Simulation summary

## Bi$_2$Sb$_2$Se$_3$Te$_3$ [Cm]
PBE+D3(BJ) results
V/N: 29.8 A^3/atom